Computed values

Zr2ReIn in No. 123; DFT (r2SCAN); volume 20 Å³/atom
TaTe4 in No. 124; optB86b-vdW; net magnetic moment 0.0 μB/atom